Relaxed structures from a DFT study of interstitial Be at the In core of the 30° Shockley partial in InP (F-43m)

They can include metastable forms and reference structures, such as a clean host or a free molecule. Learned potentials proposed many of the starting structures, and made any amorphous part.

The defect in the perfect supercell (BeIn288P288, charge +1, net moment 1 μB), relaxed in r2SCAN:
577
Lattice="21.7031 -20.4618 0 21.7031 20.4618 0 0 0 16.707" pbc="T T T"
P 21.698 -17.91 0
In 24.109 -17.057 0
P 16.878 -14.49 0
P 24.108 -14.498 -0.001
In 19.289 -13.639 0
P 12.057 -11.079 0
P 19.288 -11.082 0
In 14.468 -10.226 0
P 14.468 -7.669 0
In 9.646 -6.817 0
In 16.879 -6.819 -0.001
P 9.645 -4.259 0.001
P 16.88 -4.261 -0.001
P 38.558 -4.287 0.003
In 4.823 -3.409 0.001
In 12.056 -3.408 0
P 19.294 -0.855 -0.001
P 40.986 -0.864 0.001
P 4.824 -0.85 0.001
P 12.057 -0.848 0
In 7.236 0.005 0
In 14.468 0.001 0
P 7.24 2.567 0.001
P 14.47 2.564 0.002
P 21.708 2.554 -0.001
P 36.171 2.564 0
In 9.653 3.425 0.001
In 16.887 3.399 0.001
In 31.348 3.416 -0.002
In 38.583 3.415 0
P 9.659 5.998 0.002
P 16.891 5.961 0.001
P 24.12 5.965 0
P 31.35 5.972 0
In 19.306 6.811 0.001
In 26.531 6.821 0
In 33.761 6.826 0
In 12.075 6.854 0.032
P 19.303 9.371 0.002
P 26.53 9.378 0.001
P 12.063 9.562 0.008
In 21.718 10.228 0.002
In 28.941 10.234 0.001
P 14.294 12.723 0.006
P 21.699 12.785 0.003
P 28.937 12.791 0.001
In 16.852 13.612 0.033
In 24.115 13.641 0.001
P 24.112 16.198 0.001
In 19.279 17.038 0.002
In 21.697 20.455 0.001
Be 34.008 -8.703 0.421
P 32.65 -7.742 1.931
In 20.498 -17.049 2.089
P 20.495 -14.493 2.088
P 27.716 -14.506 2.089
In 15.674 -13.636 2.089
In 22.905 -13.643 2.088
P 15.673 -11.079 2.088
P 22.904 -11.085 2.087
P 30.071 -11.113 2.089
In 10.852 -10.227 2.089
In 18.083 -10.228 2.088
In 25.311 -10.232 2.086
P 10.851 -7.669 2.089
P 18.084 -7.671 2.087
P 25.317 -7.675 2.083
In 13.262 -6.817 2.088
In 20.495 -6.821 2.086
In 27.721 -6.816 2.083
P 6.027 -4.261 2.089
P 13.262 -4.259 2.088
P 20.497 -4.264 2.086
P 27.73 -4.262 2.081
P 34.968 -4.186 2.09
In 8.439 -3.409 2.088
In 15.673 -3.409 2.087
In 22.907 -3.411 2.084
In 30.135 -3.402 2.083
In 37.403 -3.381 2.096
P 1.201 -0.856 2.089
P 22.911 -0.855 2.085
P 8.439 -0.849 2.089
P 15.675 -0.85 2.088
P 30.144 -0.85 2.083
P 37.382 -0.834 2.089
In 3.614 -0.006 2.089
In 10.85 0.002 2.088
In 18.088 -0.005 2.087
In 25.32 0 2.084
In 32.552 0.01 2.086
In 39.797 0.01 2.09
P 3.61 2.552 2.089
P 10.852 2.564 2.089
P 18.091 2.554 2.09
P 25.323 2.556 2.086
P 32.555 2.564 2.087
P 39.789 2.564 2.089
In 6.021 3.398 2.09
In 13.264 3.407 2.09
In 20.504 3.404 2.088
In 27.734 3.412 2.086
In 34.966 3.417 2.088
P 13.275 5.977 2.108
P 20.506 5.963 2.09
P 27.735 5.968 2.088
P 34.966 5.973 2.089
In 8.421 6.786 2.095
In 15.7 6.785 2.103
In 22.918 6.817 2.089
In 30.145 6.825 2.088
P 15.715 9.35 2.123
P 22.915 9.375 2.091
P 30.144 9.382 2.089
In 18.129 10.218 2.104
In 25.327 10.231 2.089
P 18.081 12.774 2.108
P 25.319 12.789 2.089
In 20.501 13.64 2.091
In 27.732 13.643 2.089
P 20.491 16.195 2.09
In 22.907 17.049 2.089
In 35.037 -6.697 2.207
In 10.757 10.122 2.208
P 28.963 -7.679 4.149
P 31.363 -4.286 4.149
P 21.701 -17.904 4.178
In 24.112 -17.055 4.178
P 16.879 -14.489 4.177
P 24.108 -14.497 4.177
In 19.29 -13.638 4.177
In 26.518 -13.648 4.181
P 12.057 -11.079 4.177
P 19.289 -11.081 4.176
P 26.508 -11.089 4.178
In 14.468 -10.226 4.177
In 21.699 -10.23 4.175
In 28.907 -10.233 4.197
P 14.467 -7.669 4.177
P 21.702 -7.674 4.174
In 9.645 -6.818 4.177
In 16.878 -6.818 4.176
In 24.111 -6.821 4.172
In 31.389 -6.85 4.154
P 9.644 -4.26 4.177
P 16.879 -4.26 4.176
P 24.114 -4.264 4.171
P 38.588 -4.257 4.183
In 4.822 -3.412 4.178
In 12.055 -3.409 4.176
In 19.291 -3.412 4.174
In 26.522 -3.408 4.17
In 33.752 -3.38 4.198
P 4.82 -0.854 4.178
P 19.293 -0.854 4.176
P 26.527 -0.853 4.172
P 12.056 -0.85 4.176
P 33.759 -0.833 4.179
P 40.995 -0.85 4.179
In 0.002 0.001 4.179
In 7.232 -0.004 4.178
In 14.468 -0.002 4.177
In 21.704 -0.003 4.174
In 28.937 0.003 4.173
In 36.175 0.012 4.181
P 7.231 2.554 4.178
P 14.471 2.558 4.179
P 21.707 2.554 4.176
P 28.939 2.558 4.174
P 36.172 2.566 4.178
In 9.642 3.399 4.181
In 16.887 3.395 4.181
In 24.119 3.408 4.175
In 31.349 3.416 4.176
In 38.584 3.417 4.178
P 9.642 5.961 4.183
P 16.896 5.955 4.192
P 24.12 5.966 4.178
P 31.35 5.972 4.176
In 12.058 6.784 4.205
In 19.308 6.809 4.183
In 26.531 6.821 4.176
In 33.761 6.826 4.177
P 12.07 9.348 4.224
P 19.31 9.368 4.193
P 26.529 9.379 4.178
In 14.473 10.228 4.181
In 21.72 10.229 4.183
In 28.94 10.234 4.178
P 14.5 12.787 4.224
P 21.704 12.786 4.18
P 28.936 12.791 4.177
In 24.117 13.641 4.179
In 16.915 13.652 4.205
P 24.112 16.198 4.177
In 19.3 17.057 4.182
In 27.744 -6.822 6.245
In 30.148 -3.421 6.245
In 20.497 -17.049 6.266
P 20.494 -14.492 6.266
P 27.727 -14.498 6.267
In 15.674 -13.636 6.266
In 22.904 -13.642 6.266
P 15.673 -11.079 6.265
P 22.902 -11.084 6.265
P 30.139 -11.09 6.266
In 10.852 -10.227 6.266
In 18.084 -10.227 6.265
In 25.308 -10.231 6.268
P 10.85 -7.67 6.266
P 18.084 -7.67 6.264
P 25.33 -7.674 6.253
P 32.574 -7.687 6.256
In 13.261 -6.818 6.265
In 20.495 -6.821 6.261
In 34.974 -6.809 6.299
P 6.026 -4.263 6.266
P 13.261 -4.26 6.265
P 20.497 -4.264 6.262
P 27.737 -4.267 6.252
P 34.97 -4.256 6.267
In 8.438 -3.412 6.266
In 15.673 -3.41 6.265
In 22.907 -3.411 6.26
In 37.383 -3.4 6.272
P 1.205 -0.853 6.267
P 8.438 -0.854 6.266
P 15.674 -0.852 6.266
P 22.91 -0.855 6.261
P 30.148 -0.862 6.254
P 37.379 -0.846 6.267
In 3.617 -0.002 6.267
In 10.85 -0.005 6.266
In 18.087 -0.007 6.265
In 25.32 -0.001 6.26
In 32.551 0.013 6.268
In 39.792 0.006 6.268
P 3.615 2.556 6.266
P 10.852 2.555 6.268
P 18.092 2.551 6.269
P 25.323 2.556 6.263
P 32.554 2.566 6.265
P 39.788 2.561 6.266
In 6.025 3.405 6.267
In 13.266 3.395 6.273
In 20.504 3.403 6.266
In 27.733 3.412 6.262
In 34.966 3.418 6.267
P 13.272 5.955 6.285
P 20.507 5.961 6.271
P 27.735 5.969 6.264
P 34.966 5.974 6.266
In 8.433 6.812 6.271
In 15.681 6.813 6.271
In 22.918 6.817 6.267
In 30.145 6.824 6.265
P 15.679 9.375 6.264
P 22.917 9.375 6.27
P 30.144 9.381 6.266
In 10.844 10.22 6.299
In 18.095 10.227 6.271
In 25.328 10.231 6.268
P 18.101 12.784 6.285
P 25.321 12.788 6.267
In 20.513 13.643 6.274
In 27.733 13.641 6.267
P 20.5 16.199 6.269
In 22.913 17.053 6.268
P 21.704 -7.673 8.347
P 28.939 -7.676 8.339
In 24.115 -6.821 8.34
In 31.345 -6.817 8.335
P 24.117 -4.264 8.345
P 31.352 -4.263 8.339
In 26.527 -3.411 8.341
P 26.528 -0.855 8.345
In 28.938 -0.001 8.341
P 28.94 2.556 8.348
P 21.701 -17.903 8.355
In 24.112 -17.053 8.355
P 16.879 -14.49 8.354
P 24.111 -14.495 8.354
In 19.29 -13.638 8.354
In 26.52 -13.644 8.355
P 12.057 -11.079 8.354
P 19.288 -11.081 8.353
P 26.521 -11.086 8.351
In 14.468 -10.226 8.354
In 21.697 -10.23 8.353
In 28.928 -10.233 8.352
P 14.467 -7.669 8.354
In 9.644 -6.82 8.355
In 16.878 -6.818 8.353
P 9.643 -4.262 8.355
P 16.878 -4.26 8.354
P 38.587 -4.26 8.357
In 4.824 -3.411 8.355
In 12.055 -3.411 8.354
In 19.291 -3.413 8.351
In 33.758 -3.4 8.353
P 4.821 -0.853 8.355
P 12.056 -0.853 8.355
P 19.294 -0.856 8.352
P 40.995 -0.85 8.355
P 33.761 -0.846 8.352
In 0.001 0.002 8.355
In 7.233 -0.003 8.355
In 14.469 -0.006 8.356
In 21.705 -0.005 8.351
In 36.173 0.008 8.355
P 7.233 2.555 8.355
P 14.472 2.552 8.36
P 21.708 2.553 8.353
P 36.172 2.563 8.354
In 9.643 3.403 8.356
In 16.884 3.404 8.354
In 24.119 3.407 8.352
In 31.348 3.417 8.353
In 38.584 3.416 8.355
P 9.645 5.963 8.356
P 16.887 5.964 8.357
P 24.121 5.965 8.354
P 31.35 5.973 8.354
In 12.055 6.809 8.365
In 19.3 6.815 8.356
In 26.532 6.821 8.354
In 33.761 6.826 8.354
P 12.065 9.368 8.366
P 19.298 9.373 8.357
P 26.531 9.378 8.355
In 14.474 10.227 8.354
In 21.711 10.229 8.356
In 28.941 10.233 8.355
P 14.481 12.785 8.366
P 21.709 12.786 8.361
P 28.936 12.79 8.356
In 16.891 13.647 8.366
In 24.121 13.641 8.357
P 24.115 16.198 8.356
In 19.297 17.056 8.357
In 20.497 -17.05 10.443
P 20.495 -14.493 10.442
P 27.729 -14.497 10.442
In 15.674 -13.636 10.443
In 22.905 -13.642 10.442
P 15.673 -11.079 10.442
P 22.904 -11.085 10.44
P 30.139 -11.087 10.438
In 10.853 -10.227 10.443
In 18.083 -10.228 10.442
In 25.311 -10.232 10.437
In 32.544 -10.228 10.434
P 10.851 -7.67 10.443
P 18.086 -7.67 10.44
P 25.315 -7.675 10.431
P 32.553 -7.672 10.421
In 13.262 -6.818 10.443
In 20.497 -6.821 10.436
In 27.721 -6.818 10.422
In 34.959 -6.812 10.434
P 6.026 -4.263 10.444
P 13.261 -4.26 10.443
P 20.499 -4.264 10.438
P 27.731 -4.263 10.43
P 34.968 -4.258 10.438
In 8.438 -3.411 10.443
In 15.673 -3.409 10.443
In 22.909 -3.413 10.434
In 30.137 -3.401 10.423
In 37.38 -3.403 10.441
P 1.205 -0.853 10.443
P 8.438 -0.853 10.443
P 15.673 -0.85 10.447
P 22.912 -0.856 10.438
P 30.143 -0.847 10.431
P 37.378 -0.848 10.442
In 3.616 -0.001 10.443
In 10.85 -0.003 10.443
In 18.087 -0.006 10.44
In 25.322 -0.002 10.435
In 32.553 0.009 10.437
In 39.791 0.005 10.443
P 3.615 2.557 10.443
P 10.851 2.556 10.444
P 18.091 2.552 10.44
P 25.324 2.555 10.439
P 32.555 2.564 10.44
P 39.788 2.561 10.443
In 6.025 3.406 10.442
In 13.264 3.402 10.447
In 20.503 3.404 10.441
In 27.734 3.41 10.437
In 34.966 3.417 10.442
P 13.268 5.962 10.449
P 20.505 5.962 10.442
P 27.736 5.967 10.441
P 34.966 5.973 10.442
In 8.434 6.816 10.441
In 15.679 6.813 10.442
In 22.917 6.817 10.442
In 30.145 6.824 10.442
P 15.682 9.373 10.438
P 22.916 9.375 10.441
P 30.145 9.381 10.443
In 18.095 10.229 10.443
In 25.327 10.231 10.442
P 25.318 12.788 10.448
In 20.506 13.642 10.448
In 27.731 13.642 10.445
P 20.498 16.199 10.444
In 22.911 17.053 10.444
P 18.093 12.786 10.45
P 21.701 -17.904 12.531
In 24.112 -17.053 12.531
P 16.878 -14.491 12.531
P 24.111 -14.495 12.53
In 19.289 -13.639 12.531
In 26.521 -13.644 12.528
P 12.057 -11.079 12.531
P 19.288 -11.082 12.53
P 26.517 -11.086 12.526
In 14.468 -10.226 12.531
In 21.698 -10.231 12.528
In 28.92 -10.228 12.514
P 14.468 -7.669 12.53
P 21.7 -7.674 12.526
P 28.923 -7.672 12.511
In 9.645 -6.818 12.532
In 16.88 -6.819 12.529
In 24.108 -6.821 12.52
In 31.325 -6.805 12.489
P 9.644 -4.26 12.532
P 16.88 -4.261 12.53
P 24.114 -4.264 12.524
P 31.343 -4.252 12.512
P 38.584 -4.261 12.53
In 4.821 -3.411 12.532
In 12.056 -3.408 12.532
In 19.292 -3.413 12.527
In 26.522 -3.409 12.518
In 33.751 -3.395 12.513
P 4.82 -0.853 12.532
P 19.294 -0.855 12.528
P 26.527 -0.853 12.524
P 40.994 -0.851 12.531
P 12.056 -0.849 12.533
P 33.759 -0.843 12.526
In 0 0.001 12.531
In 7.232 -0.002 12.531
In 14.467 0.003 12.535
In 21.706 -0.004 12.526
In 28.935 0.005 12.52
In 36.172 0.006 12.529
P 7.232 2.557 12.531
P 14.467 2.566 12.541
P 21.708 2.554 12.529
P 28.939 2.56 12.526
P 36.171 2.561 12.531
In 9.642 3.405 12.529
In 16.886 3.396 12.528
In 24.119 3.407 12.527
In 31.349 3.416 12.528
In 38.583 3.414 12.531
P 9.644 5.966 12.529
P 16.892 5.955 12.522
P 24.12 5.965 12.53
P 31.35 5.972 12.53
In 12.054 6.811 12.529
In 19.304 6.811 12.531
In 26.531 6.82 12.529
In 33.761 6.826 12.53
P 12.058 9.372 12.516
P 19.309 9.371 12.523
P 26.529 9.377 12.531
In 14.461 10.235 12.508
In 21.719 10.23 12.529
In 28.94 10.233 12.531
P 14.475 12.789 12.516
P 21.695 12.787 12.542
P 28.937 12.79 12.533
In 16.887 13.647 12.53
In 24.111 13.641 12.537
P 24.111 16.198 12.534
In 19.294 17.055 12.53
In 20.496 -17.052 14.619
P 20.494 -14.495 14.619
P 27.728 -14.496 14.618
In 15.674 -13.636 14.619
In 22.904 -13.643 14.618
P 15.673 -11.08 14.619
P 22.902 -11.086 14.617
P 30.124 -11.089 14.607
In 10.852 -10.227 14.619
In 18.084 -10.228 14.618
In 25.309 -10.232 14.613
In 32.513 -10.215 14.554
P 10.851 -7.669 14.62
P 18.085 -7.671 14.617
P 25.312 -7.676 14.61
P 32.536 -7.662 14.585
In 13.263 -6.817 14.619
In 20.496 -6.821 14.615
In 27.715 -6.816 14.596
In 34.934 -6.787 14.551
P 6.027 -4.261 14.62
P 13.262 -4.259 14.619
P 20.498 -4.264 14.616
P 27.728 -4.261 14.609
P 34.963 -4.244 14.607
In 8.439 -3.408 14.62
In 15.674 -3.409 14.618
In 22.908 -3.412 14.613
In 30.132 -3.398 14.597
In 37.382 -3.402 14.614
P 1.202 -0.856 14.62
P 15.675 -0.85 14.62
P 22.911 -0.855 14.615
P 8.44 -0.849 14.62
P 30.142 -0.845 14.611
P 37.377 -0.85 14.619
In 3.614 -0.003 14.62
In 10.851 0.004 14.621
In 18.089 -0.006 14.617
In 25.321 -0.001 14.613
In 32.551 0.01 14.613
In 39.79 0.003 14.62
P 3.614 2.556 14.62
P 10.852 2.566 14.621
P 18.091 2.553 14.618
P 25.324 2.556 14.616
P 32.555 2.564 14.617
P 39.787 2.558 14.62
In 6.025 3.406 14.619
In 13.259 3.423 14.629
In 20.504 3.403 14.617
In 27.734 3.411 14.616
In 34.966 3.417 14.618
P 13.259 5.997 14.634
P 20.506 5.962 14.619
P 27.735 5.968 14.618
P 34.966 5.973 14.619
In 8.433 6.812 14.614
In 15.691 6.784 14.61
In 22.918 6.817 14.619
In 30.145 6.824 14.618
P 15.717 9.348 14.559
P 22.916 9.375 14.62
P 30.145 9.381 14.619
In 18.126 10.227 14.611
In 25.327 10.23 14.62
P 18.057 12.782 14.636
P 25.32 12.788 14.622
In 20.483 13.64 14.63
In 27.732 13.643 14.62
P 20.489 16.195 14.621
In 22.905 17.049 14.622
In 31.301 -6.788 16.642
In 26.517 -13.647 16.704
P 26.515 -11.088 16.703
In 21.698 -10.231 16.705
In 28.916 -10.226 16.684
P 21.701 -7.674 16.704
P 28.916 -7.673 16.694
In 24.11 -6.82 16.701
P 24.114 -4.264 16.702
P 31.341 -4.245 16.695
In 19.292 -3.413 16.704
In 26.521 -3.408 16.699
In 33.748 -3.393 16.686
P 26.526 -0.853 16.702
P 33.759 -0.842 16.703
In 21.706 -0.004 16.704
In 28.935 0.003 16.701
In 36.173 0.009 16.705
P 28.939 2.559 16.705
In 24.119 3.408 16.705
In 14.624 10.122 16.687
